Crystal  Space group  Functional  Debye temperature from elastic wave velocities [K]  measured
hexagonal TiB2  -  r²SCAN  1228  Debye temperature 842 K
Hf2CuGe  P4/mmm  GGA-PBEsol  241.7  -